Simulation summary

According to r2SCAN+rVV10, BiBa3P (Pnma) has a barium 5p occupation number per atom of 6.0, a Ba 5p-band center vs. VBM (occupied states) of -13.22 eV, a bismuth 6s occupation number per atom of 1.8, a Bi 6s-band center vs. VBM (occupied states) of -9.27 eV, a bismuth 6p occupation number per atom of 4.9 and a Bi 6p-band center vs. VBM (occupied states) of -0.74 eV.